{"compound": "diamond cubic Si", "space_group": "Fd-3m", "system": "Au on Si's site next to Ga on Si's site, in its lowest form at each charge", "method": "HSE06", "remark": "the spin is unsure", "change in defect formation energy at -1.5% volumetric strain under hydrostatic deformation, charge state 0 [meV]": 68, "change in defect formation energy at +1.5% volumetric strain under hydrostatic deformation, charge state 0 [meV]": -69, "strain-induced change in formation energy of the defect in charge state 0, most favourable orientation, (001) biaxial strain of -2% [meV]": 66, "strain-induced change in formation energy of the defect in charge state 0, most favourable orientation, (001) biaxial strain of +2% [meV]": -158, "strain-induced shift in formation energy for the lowest-energy defect orientation, uniaxial stress along [110], -1% strain, q = 0 [meV]": -14, "strain-induced shift in formation energy for the lowest-energy defect orientation, uniaxial stress along [110], +1% strain, q = 0 [meV]": -61}
{"compound": "ordered Hf0.5Zr0.5O2", "space_group": "Pc", "system": "La_Hf-C_O complex, polar orthorhombic phase, Hf and Zr in alternate (001) planes, charge +1, at a 4-fold site of O, C1 symmetry, local vibrational mode: the only one", "method": "RPBE at r2SCAN's lattice", "remark": "its lab check passed, but had no case like this", "harmonic frequency [cm⁻¹]": 860}